Formula; Space group; Functional; Result
C17H18O2; P21; r²SCAN+rVV10; "average C Bader charge 0.10 e; average H Bader charge 0.04 e; average O Bader charge -1.20 e"
KInVCl6; P-31c; r²SCAN+U+rVV10; "average K Bader charge 0.88 e; average In Bader charge 1.74 e; average V Bader charge 1.46 e; average Cl Bader charge -0.68 e"
UTiF6; Immm; r²SCAN+U; "average U Bader charge 2.46 e; average Ti Bader charge 2.22 e; average F Bader charge -0.78 e"
CaCo4Si6; I-42m; r2SCAN meta-GGA; "average Ca Bader charge 1.33 e; average Co Bader charge -0.79 e; average Si Bader charge 0.30 e"
Y4AgIn3; P4/mmm; r2SCAN meta-GGA; "average Y Bader charge 1.47 e; average Ag Bader charge -1.55 e; average In Bader charge -1.44 e"
Mg4Rh7P6; Im-3m; r2SCAN meta-GGA; "average Mg Bader charge 1.67 e; average Rh Bader charge -0.49 e; average P Bader charge -0.54 e"
Ca8Fe3N8; C2/m; r2SCAN meta-GGA; "average Ca Bader charge 1.45 e; average Fe Bader charge 0.57 e; average N Bader charge -1.66 e"
CoSn3(PO4)4; Pm; r²SCAN+U; "average Co Bader charge 1.52 e; average Sn Bader charge 2.33 e; average P Bader charge 3.86 e; average O Bader charge -1.50 e"
Sc8IrPd2; C2/m; r2SCAN meta-GGA; "average Sc Bader charge 1.31 e; average Ir Bader charge -3.98 e; average Pd Bader charge -3.26 e"
Cs5PbS4; Pmmn; r²SCAN+rVV10; "average Cs Bader charge 0.78 e; average Pb Bader charge 1.00 e; average S Bader charge -1.22 e"
Ca2Mn2Ge2N; C2/m; r2SCAN meta-GGA; "average Ca Bader charge 1.40 e; average Mn Bader charge 0.61 e; average Ge Bader charge -1.15 e; average N Bader charge -1.71 e"
Ag2CuFeF7; C2/c; r²SCAN+U; "average Ag Bader charge 0.82 e; average Cu Bader charge 1.45 e; average Fe Bader charge 2.14 e; average F Bader charge -0.75 e"
CrGaAl; P42/mmc; r2SCAN meta-GGA; "average Cr Bader charge -0.07 e; average Ga Bader charge -0.65 e; average Al Bader charge 0.73 e"
BaLaFeO4; Pnma; r²SCAN+U; "average Ba Bader charge 1.56 e; average La Bader charge 2.12 e; average Fe Bader charge 1.76 e; average O Bader charge -1.36 e"
Y2RhIr3Ga4; P-4m2; r2SCAN meta-GGA; "average Y Bader charge 1.87 e; average Rh Bader charge -0.81 e; average Ir Bader charge -1.52 e; average Ga Bader charge 0.41 e"
LaPtIn; P-62m; r2SCAN meta-GGA; "average La Bader charge 1.51 e; average Pt Bader charge -1.60 e; average In Bader charge 0.09 e"